Crystal	Space group	Case	Functional	Remark	Result
ordered Ga₁.₅Al₁.₅N₂P	P3m1	-1.5% uniaxial deformation along [11-20]	DFT (PBEsol)	-	atomic volume 13.4 Å³/atom
gallium(III) sulfide	I4₁md	+1% uniaxial deformation along [001]	r2SCAN meta-GGA	-	direction-averaged hole mass mh (harmonic mean) 0.679 m_0; ΔE vs. the undeformed cell 0.309 meV/atom; uniaxial stress (tension positive) 0.532 GPa
Y₂SnTe₄	P-1	P-1-type ordering	DFT (PBEsol)	-	conduction-band effective mass 0.43 m_0
Cd2Hg5S4Se3	R3m	-	PET-OMat-S (machine-learned potential)	without LO-TO splitting	highest Γ-point phonon frequency 258 cm^-1
CSi4	Imm2	+1.5% biaxial strain in the (001) plane	DFT (PBEsol)	-	ΔE vs. the undeformed cell 4.273 meV/atom; average in-plane stress (σxx + σyy)/2 (tensile > 0) 2.966 GPa
ordered Sn₀.₅Ge₂.₅N₄	F-43m	-	DFT (PBEsol)	-	calculated min. direct gap 1.736 eV
Zr2RhCu3Al2	P3m1	-	HSE06 hybrid DFT	-	atomic volume 15.8 Å³/atom
Ru₃RhCo₆	P3m1	-	DFT (PBEsol)	doubtful	ΔHf 0.11 eV atom⁻¹
Cd6Co	R-3	-	DFT-LDA	doubtful	spin polarization around the Fermi energy -49.99 %
CGe₈Si₃	P3m1	-	MACE-MPA-0 (machine-learned potential)	-	ΔHf 0.22 eV atom⁻¹
AgHg₂AlS₄	I-42m	-	r2SCAN meta-GGA	-	conduction-band effective mass 0.14 m_0
WTi2IrO8	Cmm2	at 5 GPa	PBEsol+DMFT	-	long-time d-shell moment in the paramagnet (maximum over sites) 0.037 μ_B; maximum short-time (τ = 0) d-shell moment 1.185 μ_B; effective mass enhancement 1.020